DFT results

single Ge atom adsorbed on Re(0001)
functional: r2SCAN+rVV10
distance to the nearest Re atom (at the easiest hop's saddle): 2.48 Å
height above the clean surface's outermost atom (at the easiest hop's saddle): 1.98 Å
Bader charge (at the easiest hop's saddle): 0.00 e
magnitude of its Hirshfeld spin moment (at the easiest hop's saddle): 0.00 μB